Crystal	Space group	Functional	E_form [eV/atom]
Sr2DyTaO6	P21/c	r2SCAN	-3.48
Sr7Mo4O19	C2/m	r2SCAN	-2.81
La2MgO2Se2	P-4m2	r2SCAN	-2.85
Co5Fe3(PO4)6	P-1	r²SCAN+U	-2.08
Cu3CrSe4	P-43m	r2SCAN	-0.38
Li2In3SbO8	R-3m	r2SCAN	-1.86
NdZn11	I41/amd	r2SCAN	-0.26
Ti4VAl2CN2	R3m	r2SCAN	-1.20
Lu15Bi16TaO48	R3	r2SCAN	-2.48
Sr2RhZn	Pnma	r2SCAN	-0.34
Nb2PtTe6	C2/m	vdW-DF-cx	-0.41
Ba4Bi2O	I4mm	r2SCAN	-1.71
NiGa7Mo8O32	Fmm2	r²SCAN+U	-1.98
Hf2TaRu5B2	P4/mbm	r2SCAN	-0.76
CeCo2Ge2	I4/mmm	r2SCAN	-0.54
Sc15Ta16SbO64	C2	r2SCAN	-3.40
Ag8RuV7F48	R-3	r2SCAN	-2.47
Mo31SiS64	P-6m2	r²SCAN+rVV10	-0.95
SnGe3O8	Immm	r2SCAN	-1.79
La3Ni2Cu3	Cmcm	r²SCAN+rVV10	-0.20
GeSbSe3	P-31m	HSE06+D3	-0.26
Ni3Cu2Al	P-3m1	PBEsol	-0.26
Nd4Cu3Bi8	P-4m2	r²SCAN+rVV10	-0.63
YGe64	P-43m	revTPSS	0.03
ZrNb5C4	C2/m	r2SCAN	-0.63
Sc4Te4Se	C2/m	r²SCAN+rVV10	-1.51
In7V8WO32	C2/m	HSEsol	-2.15
Lu2SI2	P-3m1	r²SCAN+rVV10	-1.69
CsSbF6	R-3	r²SCAN+rVV10	-2.84
HfMoN	P4/nmm	r2SCAN	-1.30
CeRhAsN	P4/nmm	r2SCAN	-1.27
Mg17GaAl11	Cm	MS2	-0.04